Q: What does PBEsol give for TaW$_7$ (P$\bar{4}$m2, No. 115)?
A: The lowest optical phonon frequency at Γ (imaginary shown as negative) is 101.3 1/cm, the e-ph resistivity at 300 K (I ∥ ab) is 18.50 μΩ cm, the c-axis ρ$_e$-ph at 300 K is 16.37 μΩ cm, the total EPC strength λ is 0.233 and the electron mean free path at 300 K is 10.62 nm.

Q: What does PBEsol give for K2NiF4-type dibarium stannate (under 1.5 GPa pressure)?
A: The lowest optical phonon frequency at Γ (imaginary shown as negative) is 89.72 1/cm, the mean κ$_{lat}$ (T = 300 K) is 4.997 W m-1 K-1, the κ$_{lat}$ ⊥ c at 300 K is 5.299 W m-1 K-1, the lattice thermal conductivity κ$_L$ along c at 300 K is 4.391 W m-1 K-1 and the average lattice thermal conductivity of the isotopically pure crystal at 300 K is 5.020 W m-1 K-1.

Q: What does PBEsol give for ZnGeN$_2$ (zinc germanium dinitride) (R$\bar{3}$m, No. 166) (ε$_{biax}$ = -3.6% in the (0001) plane)?
A: The lowest optical phonon frequency at Γ (imaginary shown as negative) is 106.7 1/cm, the mean κ$_{lat}$ (T = 300 K) is 11.57 W m-1 K-1, the κ$_{lat}$ ⊥ c at 300 K is 14.31 W m-1 K-1, the lattice thermal conductivity κ$_L$ along c at 300 K is 6.080 W m-1 K-1 and the average lattice thermal conductivity of the isotopically pure crystal at 300 K is 11.97 W m-1 K-1.

Task: estimate the r²SCAN result for InCuAg$_2$ (I$\bar{4}$m2, No. 119).
Answer: lowest optical phonon frequency at Γ (imaginary shown as negative) 94.16 1/cm